| Compound | System | Functional | Remark | Trap energy ET − Ev in GaN band-edge reference, vertical transition 0 → +1 [eV] | Franck-Condon shift in the final state of the 0 → +1 charge transition [eV] | Mass-weighted atomic displacement on charge capture or emission, ΔQ (+1/0) [amu^½ Å] |
|---|---|---|---|---|---|---|
| N vacancy close to the Si3N4/GaN interface for the two polar orientations of GaN | 5.3 Å into the amorphous Si3N4 from interface 2, the N face, (000-1), of GaN against Si3N4, at a site bonded to 3 Si | HSE06 hybrid DFT | one site in one model; includes a wider rearrangement of the stack; the defect moves or rebonds away from this site; this method missed its lab check; includes rebonding | 0.98 | 1.16 | 17.0 |